{"formula": "alpha-NbPt₃", "case": "(100)-oriented surface, 4.6 Å thick", "xc": "r2SCAN+SOC", "surface energy σ [J/m2]": 1.9}
{"formula": "tetragonal Nb₆MoRu", "sg": "I4/mmm", "case": "(100)-oriented surface, 6.8 Å thick", "xc": "SevenNet-0 (machine-learned potential)", "surface energy σ [J/m2]": 2.4}
{"formula": "orthorhombic Ag₂CdSiS₂Se₂", "sg": "Fmm2", "case": "(110)-oriented surface, 14.1 Å thick", "xc": "GGA-PBEsol", "surface energy σ [J/m2]": 0.6}
{"formula": "BaSrCrO4", "sg": "P21/m", "case": "(010) surface, 11.5 Å film", "xc": "r²SCAN", "surface energy σ [J/m2]": 0.6}
{"formula": "tetragonal Rh₅Cu", "sg": "P4/mmm", "case": "(101)-oriented surface, 10.4 Å thick", "xc": "HSEsol", "remark": "doubtful: it includes the strain energy of another functional's geometry", "surface energy σ [J/m2]": 2.7}
{"formula": "monoclinic TiV₅", "sg": "C2/m", "case": "(110)-oriented surface, 10.9 Å thick", "xc": "HSEsol", "remark": "doubtful: it includes the strain energy of another functional's geometry", "surface energy σ [J/m2]": 2.6}
{"formula": "orthorhombic ScAu₃", "sg": "Pmmn", "case": "(100)-oriented surface, 9.6 Å thick", "xc": "HSE", "remark": "doubtful: it includes the strain energy of another functional's geometry", "surface energy σ [J/m2]": 1.1}
{"formula": "rhombohedral Sc₄Co₂Au", "sg": "R-3m", "case": "(0001)-oriented surface, 7.1 Å thick", "xc": "WC", "remark": "doubtful: it includes the strain energy of another functional's geometry", "surface energy σ [J/m2]": 1.3}
{"formula": "tetragonal Nb₈Sn", "sg": "I4/mmm", "case": "(110)-oriented surface, 13.9 Å thick", "xc": "HSE12", "remark": "doubtful: it includes the strain energy of another functional's geometry", "surface energy σ [J/m2]": 2.8}
{"formula": "tetragonal FrNaH₂", "sg": "P4/nmm", "case": "(100)-oriented surface, 18.0 Å thick", "xc": "r2SCAN+SOC", "surface energy σ [J/m2]": 0.2}
{"formula": "Au3In2Sb", "sg": "Cmcm", "case": "(010) surface, 3.7 Å film", "xc": "HSE", "remark": "doubtful: it includes the strain energy of another functional's geometry", "surface energy σ [J/m2]": 0.5}
{"formula": "cubic IrPTe", "sg": "P2₁3", "case": "(001)-oriented surface, 9.0 Å thick", "xc": "HSE", "surface energy σ [J/m2]": 1.3}
{"formula": "orthorhombic Nb₂Mo₃Si₁₀", "sg": "Fmmm", "case": "(001)-oriented surface, 11.4 Å thick", "xc": "PET-OMat-S (machine-learned potential)", "surface energy σ [J/m2]": 1.8}
{"formula": "orthorhombic Ag₂SnSSe₂", "sg": "Cmc2₁", "case": "(010)-oriented surface, 3.6 Å thick", "xc": "r²SCAN", "surface energy σ [J/m2]": 0.3}
{"formula": "ceria (CeO2)", "sg": "Fm-3m", "case": "(110) surface, 9.5 Å film", "experimental value": "CeO2 (Fm-3m): mean surface energy = 1.16 J/m² (surface enthalpy, anhydrous surface, averaged over facets, calorimetry on nanoparticles)", "xc": "r²SCAN", "surface energy σ [J/m2]": 1.2}
{"formula": "tetragonal Ba₂NiO₄", "sg": "I4/mmm", "case": "(001)-oriented surface, 19.3 Å thick", "xc": "HISS", "remark": "doubtful: it includes the strain energy of another functional's geometry", "surface energy σ [J/m2]": 0.3}
{"formula": "monoclinic SnGe₂SeTe₂", "sg": "Cm", "case": "(010)-oriented surface, 8.4 Å thick", "xc": "LAK", "remark": "doubtful: it includes the strain energy of another functional's geometry", "surface energy σ [J/m2]": 0.0}
{"formula": "Ni6GaAl5", "sg": "Cmmm", "case": "(010) surface, 18.3 Å film", "xc": "r²SCAN", "surface energy σ [J/m2]": 1.8}
{"formula": "tetragonal Fe₄Pd₅", "sg": "I4/mmm", "case": "(100)-oriented surface, 8.0 Å thick", "xc": "GAM", "remark": "doubtful: it includes the strain energy of another functional's geometry", "surface energy σ [J/m2]": 1.5}
{"formula": "tetragonal BaAg₂GaSn", "sg": "P4/nmm", "case": "(100)-oriented surface, 4.7 Å thick", "xc": "r²SCAN", "surface energy σ [J/m2]": 0.7}
{"formula": "tetragonal Y₂Pd₂Au", "sg": "P4/mbm", "case": "(100)-oriented surface, 7.4 Å thick", "xc": "r²SCAN", "surface energy σ [J/m2]": 1.3}
{"formula": "cubic K₂NiF₆", "sg": "Fm-3m", "case": "(110)-oriented surface, 8.6 Å thick", "xc": "MACE-MPA-0 (machine-learned potential)", "surface energy σ [J/m2]": 0.3}
{"formula": "orthorhombic Ni₅Ge", "sg": "Cmme", "case": "(110)-oriented surface, 4.0 Å thick", "xc": "HSE", "remark": "doubtful: it includes the strain energy of another functional's geometry", "surface energy σ [J/m2]": 1.4}
{"formula": "monoclinic InGa₂P₂Sb", "sg": "Cm", "case": "(010)-oriented surface, 8.2 Å thick", "xc": "SCAN+rVV10", "remark": "doubtful: it includes the strain energy of another functional's geometry", "surface energy σ [J/m2]": 0.7}